Simulation summary

[PET-OMat-S (machine-learned potential)] monoclinic BaNiPdAs2 in P2/m, monoclinic, superlattice with a 2 + 2 repeat: Hill shear modulus = 24.35 GPa, VRH Young's modulus = 62.91 GPa
[PET-OMat-S (machine-learned potential)] BaSrPt2P2 in P-3m1: Hill shear modulus = 31.39 GPa, VRH Young's modulus = 83.28 GPa, stiffness matrix element C11 = 144.6 GPa, stiffness matrix element C12 = 85.38 GPa, stiffness matrix element C13 = 45.40 GPa, stiffness matrix element C33 = 104.0 GPa